First-principles data

When the aq. reaction forming SiF4 plus H3PO4 from HF plus SiF3(OP(O)(OH)2) (undissociated molecules at 1 mol/L in pure water, no explicit solvent) is calculated with PBE0-D3(BJ)/SMD//B3LYP-D4 (remark: checked against only a few measurements; the continuum hydrates HF too weakly), the G(products) − G(reactants) at 25 °C is -34.7 kJ/mol.

When an In atom (bonded to 6 O; 3.87 Å from the defect) at an O vacancy (charge 0; the missing O was bonded to 3 In; nearest metals In at 1.8 Å, In at 1.8 Å, In at 2.1 Å, Ga at 3.6 Å and Zn at 3.7 Å) in amorphous indium gallium zinc oxide with an atomic ratio of In:Ga:Zn = 3:1:2 is calculated with r²SCAN (remark: not checked against measurements; a learned potential made the glass; with the core hole its sign may differ), the initial-state In 1s core-level shift (CLS) from the mean In binding energy in the defect-free film is 0.05 eV and the initial-state In 1s core-level binding energy shift relative to the same atom in the defect-free structure is 0.02 eV.